Formula  Symmetry  Theory  Density of electronic states g(E) within roughly 0.4 eV on either side of the Fermi level [states/eV per atom]
Ga2 Ge1 Te1  R-3m, rhombohedral  PBEsol  0.467